First-principles data

lutetium monosulfide (space group P6₃/mmc)
functional: PBE+D3
D(E) averaged from about 0.2 eV below to about 0.2 eV above EF: 0.583 states/eV per atom
⟨vF⟩: 4.676 10⁵ m/s
relative energy (rocksalt phase = 0): 78.72 meV per atom